Simulation summary

At the HSEsol level, Ni3In in #194 (uniaxial strain ε = -1.6% along [0001]) shows a total magnetic moment per atom of 0.41 μB per atom. According to rev-vdW-DF2, C2H7N3O2 in P-1 has a computed bandgap of 3.72 eV. At the HSE06+BSE level, AlN in Fmm2 shows a BSE refractive index at 589 nm of 2.445. Measurements on AlN (wurtzite, P63mc) find a refractive index of 2.25 (at 400 nm). At the MS-B86bl level, TiW4Si3C8 in #156 shows a D(E) averaged from about 0.4 eV below to about 0.4 eV above EF of 0.435 states/eV per atom. According to N12, Ni2Al3 in #139 (uniaxial strain ε = +1.2% along [100]) has a volume of 12.2 Å3/atom. According to MS0, Ni7Pd9 in #139 (remark: doubtful: the run may have ended in a false, metastable or unconverged electronic or spin state) has a D(E) averaged from about 0.4 eV below to about 0.4 eV above EF of 0.949 states/eV per atom, a spin polarisation near the Fermi level of -11.17 % and a largest atomic spin magnetic moment of 1.144 μ_B. According to WC, GaMnIr2 in #123 has a D(E) averaged from about 0.2 eV below to about 0.2 eV above EF of 0.433 states/eV per atom, a mean magnitude of the group velocity on the Fermi surface of 3.029 10⁵ m/s, a spin polarisation near the Fermi level of 91.88 % and a largest atomic spin magnetic moment of 3.277 μ_B. At the GGA-PBEsol level, TaVW6 in #65 shows a B0 of 293 GPa. According to r2SCAN+SOC, Hf2CrMn in #225 has a D(E) averaged from about 0.2 eV below to about 0.2 eV above EF of 0.587 states/eV per atom, a largest atomic spin magnetic moment of 2.877 μ_B and a largest magnitude of the atomic orbital moment μL of 0.089 μ_B. At the PET-MAD-S 1.6 (machine-learned potential) level, RuPd3Ge4 in #6 (+1% (001) biaxial strain) shows an energy difference ΔE with respect to the unstrained lattice of 1.741 meV per atom and a mean in-plane stress (negative in compression) of 1.734 GPa. According to MS2, Sn3CuPd2 in #167 has a computed bandgap of 0.00 eV. According to r²SCAN, Al7P6Sb in #8 (uniaxial strain ε = +0.75% along [010]) has a computed bandgap of 0.92 eV. According to GGA-PBEsol, Mg2Hg3S5 in #119 has a lowest zone-centre optic mode frequency (negative when imaginary) of 23.96 cm⁻¹. According to HSE, BaAu5Zn in #119 has a D(E) averaged from about 0.2 eV below to about 0.2 eV above EF of 0.322 states/eV per atom. According to rev-vdW-DF2, TiTa3C2 in #12 has a volume of 13.5 Å3/atom. At the MACE-MPA-0 (machine-learned potential) level, BeCu2GeSe4 in #40 shows a ΔEf of -0.33 eV per atom. According to r²SCAN, Sn4Ge4SeSTe6 in Pm (+1% biaxial strain in the (001) plane) has an energy difference ΔE with respect to the unstrained lattice of 1.271 meV per atom and a mean in-plane stress (negative in compression) of 0.725 GPa. According to B1WC, SiC2N4 in Pn-3m has a volume of 20.9 Å3/atom. According to revTPSS, Ti6RuTeSe in P-6 (on the lattice of Zr6RuTeSe) has a D(E) averaged from about 0.2 eV below to about 0.2 eV above EF of 1.240 states/eV per atom. At the r²SCAN level, Pt6Ag2Zn in #69 (+2.4% (001) biaxial strain) shows a D(E) averaged from about 0.2 eV below to about 0.2 eV above EF of 0.876 states/eV per atom, an energy difference ΔE with respect to the unstrained lattice of 11.17 meV per atom and a mean in-plane stress (negative in compression) of 4.439 GPa. At the r²SCAN level, EuCo4P3 in #123 (+1% (001) biaxial strain) shows a total magnetic moment per atom of 0.86 μB per atom. At the LDA+U level, CuSbF6 (copper(I) hexafluoroantimonate) in #148 shows a largest atomic spin magnetic moment of 0.000 μ_B. At the GGA-PBEsol level, Al2TeO6 in P-31m (+3% biaxial strain in the (11-20) plane, other dimensions held) shows a conduction-band effective mass of 0.24 m_0. According to EAM (force field), AgZrPd2 in #194 has a lowest zone-centre optic mode frequency (negative when imaginary) of 47.51 cm⁻¹. At the LAK level, Mn2SeTe in Pmmn (+3% biaxial strain in the (001) plane) (remark: not the ground state) shows a D(E) averaged from about 0.2 eV below to about 0.2 eV above EF of 0.062 states/eV per atom, a spin polarisation near the Fermi level of 91.68 % and a largest atomic spin magnetic moment of 4.528 μ_B. At the HSE level, Ta2TiGe3C6 in #156 (lattice fixed to that of Ta2TiSi3C6) shows a computed bandgap of 0.00 eV. At the RS-DDH level, GeS2 (germanium disulfide) in #122 shows a computed smallest valence-to-conduction band gap at the same k-point of 4.186 eV. According to HSE, Zr6MoWN12 in #8 (uniaxial strain ε = +0.5% along [010]) has a computed smallest valence-to-conduction band gap at the same k-point of 2.815 eV. According to HISS, C2H3P5O2 in #19 has a computed bandgap of 1.92 eV. At the GGA-PBEsol level, TiNb6Ga in #38 shows a ΔEf of -0.10 eV per atom. At the MACE-MPA-0 (machine-learned potential) level, W6PtNi in #123 shows a C44 of 97.42 GPa, a Hill-averaged Poisson ratio of 0.378, a longitudinal wave speed cL in a polycrystal of 4.613 km s⁻¹, a shear sound speed (polycrystalline) of 2.045 km s⁻¹ and a θD^el of 277.7 K. At the GGA-PBEsol level, Co6NiPd in Pm (Pm order with 67% unlike pairs) shows a ΔEf of 0.04 eV per atom.